Computed values

| Compound | Symmetry | System | Functional | Result |
|---|---|---|---|---|
| ordered Ga0.5Al0.5As(010) surface | Cm, #8 | t_film = 8.0 Å | PET-OMat-S (machine-learned potential) | γ_surf 0.63 J/m² |
| ordered Sn0.25Ge0.75O2 | P2, #3 | - | PBE+D3 | average volume per atom 10.3 Å3/atom |